Calculated properties

r2SCAN+rVV10 gives a neutral Xe interstitial in Sr3Bi2 in R-3c (30-atom cell, Bi-rich) (remark: doubtful: it includes the strain energy of another functional's geometry) a formation energy of 1.28 eV.
vdW-DF2 predicts that a neutral S vacancy (next to 4 Cd and 2 Sn) in SnCd$_7$S$_2$Se$_6$ in P1 (supercell size: 32 atoms, reference: pure elements) (remark: doubtful: it includes the strain energy of another functional's geometry) has a formation energy of 1.67 eV.
hybrid DFT (HSE06) gives a neutral Co vacancy (next to 11 Co and 1 Pt) in PtCo$_8$ in I4/mmm (platinum-rich, 27 atoms/cell) (remark: doubtful: it includes the strain energy of another functional's geometry) a formation energy of 0.67 eV.
BEEF-vdW predicts that a neutral Ni vacancy in Ni$_2$SrGe in P6$_3$/mmc (supercell size: 32 atoms, reference: pure elements) (remark: doubtful: it includes the strain energy of another functional's geometry) has a formation energy of 0.47 eV.
DFT (r2SCAN) gives a neutral Hf-on-Ga antisite in GaHf$_3$C in Cmcm (supercell size: 30 atoms, reference: pure elements) a formation energy of 2.84 eV.
DFT-LDA predicts that a neutral Zr-on-Sr antisite in ZrAg$_2$Sr$_2$S$_5$ in C2/m (supercell size: 30 atoms, reference: pure elements) (remark: doubtful: it includes the strain energy of another functional's geometry) has a formation energy of 2.54 eV.
DFT (PBEsol) predicts that a neutral Cd self-interstitial in Cd$_2$Cs$_2$SPo$_2$ in C2/m (supercell size: 28 atoms, reference: pure elements) has a formation energy of 1.28 eV.
DFT (r2SCAN) predicts that a neutral In-on-Y antisite (14-fold site) in In$_2$RhY$_6$ in P-62m (supercell size: 27 atoms, reference: pure elements) has a formation energy of -0.61 eV.
SevenNet-0 (machine-learned potential) gives a neutral Si-on-Cu antisite (12-fold site) in Cu$_6$ScSi$_2$ in P4/mmm (supercell size: 36 atoms, reference: pure elements) (remark: doubtful: it relaxed to a cell whose proportions differ from the given one's by over 8%) a formation energy of -0.91 eV.
LAK gives a neutral La vacancy (next to 8 Ge and 8 Pd) in Pd$_4$La$_2$Ge$_3$As in P4mm (supercell size: 30 atoms, reference: pure elements) (remark: doubtful: it includes the strain energy of another functional's geometry) a formation energy of 4.14 eV.
HSE06+D3(BJ) gives a neutral Te vacancy (site 2 of 2) in Te3Se4 in C2/m (35-atom cell, Te-rich) (remark: doubtful: it includes the strain energy of another functional's geometry) a formation energy of -0.04 eV.
LAK predicts that a neutral Ru vacancy (site 2 of 2) in Al$_{16}$Ru$_7$Ti$_6$ in Fm-3m (supercell size: 29 atoms, reference: pure elements) (remark: doubtful: it includes the strain energy of another functional's geometry) has a formation energy of 2.24 eV.
DFT (PBEsol) predicts that a neutral Se-on-Ge antisite (next to 1 S, 4 Se and 1 Te) in Ge$_6$SSe$_2$Te$_3$ in P1 (supercell size: 24 atoms, reference: pure elements) has a formation energy of 1.30 eV.
MACE-MPA-0 (machine-learned potential) gives a neutral Si vacancy (site 4 of 4) in TiNi3Si4 in Pmc21 (32-atom cell, from the pure elements) a formation energy of 1.81 eV.
DFT (PBEsol) predicts that a neutral Ge vacancy (site 2 of 2) in ZrGe$_5$N$_8$ in I-4 (supercell size: 28 atoms, reference: pure elements) (remark: doubtful: the cell, or its vacuum, may be too small for this result) has a formation energy of 6.07 eV.
hybrid DFT (HSE06) gives a neutral Ga vacancy (site 6 of 7) in Ga$_7$PSb$_6$ in P1 (supercell size: 28 atoms, reference: pure elements) (remark: doubtful: it includes the strain energy of another functional's geometry) a formation energy of 2.83 eV.